According to r2SCAN, Hf2NbIn [P4/mmm] has an interband ε2 (0.5 eV) of 30, an interband ε2 (0.75 eV) of 27, an interband ε2 (1 eV) of 26, an interband ε2 (1.25 eV) of 20, an interband ε2 (1.5 eV) of 16 and an interband ε2 (2 eV) of 18. According to r²SCAN+rVV10 shifted to the HSE06 gap, C4H3N3O4Zn [Pca21] has a refractive index at long wavelengths of 1.79, an electronic permittivity of 3.19, a refractive index at 589 nm of 1.88, a birefringence at long wavelengths of 0.197, a birefringence at 589 nm of 0.252 and a Abbe number of 8.5. According to r²SCAN+U, NaAgCrCl6 [C2] has an energy of formation of -1.2 eV/atom. At the r2SCAN level, Ba4ZnGa3 [Pmm2] shows a resistivity times mean free path along worst axis of 60.4 ×10⁻¹⁶ Ω m² and a spin polarisation of current of -26 %. According to r2SCAN, Dy2GeO5 [C2/c] has an electron density of states mass of 0.45 m_e, an effective density of conduction states at 300 K of 7.5e+18 per cm³, a distance to the next conduction band of 1.19 eV, a hole mass of 3.8 m_e, a hole density of states mass of 7.4 m_e and an effective density of valence states at 300 K of 5.1e+20 per cm³. According to HSE06, Li4NpS5 [I4/m] has a computed band gap of 1.6 eV. At the r²SCAN+rVV10 level, Ba(SCN)Cl·H2O [Pnma] shows an electrons per atom (filled shells, Cl 3p) of 5.8 and a band centre from the valence band top (filled shells, Cl 3p) of -1.29 eV. According to HSE06, Fr5AgSb2 [R-3m] has a computed least direct gap of 1.37 eV, a computed band gap with spin-orbit coupling of 0.82 eV and a computed least direct gap with spin-orbit coupling of 1.19 eV. According to HSE06, K2Mg2SbAs [P4mm] has a computed least direct gap of 1.79 eV, a computed band gap with spin-orbit coupling of 1.60 eV and a computed least direct gap with spin-orbit coupling of 1.63 eV. At the HSE06 level, C7H8ClCuN3O2 [P-1] shows a computed least direct gap of 3.53 eV. At the r2SCAN level, La3Mg2Zn9 [Immm] shows a states at the Fermi level of 0.60 per eV per atom. According to r²SCAN+U, Ba2CuMnAl2F14 [C2/c] has a net moment of 0.2 μB/atom. At the r²SCAN+U level, pyroxene SrMnGe2O6 shows a mean Bader charge (Sr) of 1.66 e, a mean Bader charge (Mn) of 1.58 e, a mean Bader charge (Ge) of 2.44 e and a mean Bader charge (O) of -1.35 e. According to r2SCAN, ordered Hf0.5Zr1.5Ni [Fmm2] has an interband ε2 (0.5 eV) of 119, an interband ε2 (0.75 eV) of 91, an interband ε2 (1 eV) of 55, an interband ε2 (1.25 eV) of 44, an interband ε2 (1.5 eV) of 34 and an interband ε2 (2 eV) of 23. According to HSE06, C12H10O2PbS2 [P21/c] has a computed band gap of 1.9 eV. At the r2SCAN level, TiZn3 [Pmmn] shows a plasma frequency of 3.17 eV, a rms Fermi velocity of 3.16 ×10⁵ m/s, a resistivity times mean free path of 16.7 ×10⁻¹⁶ Ω m², a lowest plasma frequency of 2.76 eV, a highest plasma frequency of 3.43 eV and a resistivity times mean free path along best axis of 15.4 ×10⁻¹⁶ Ω m².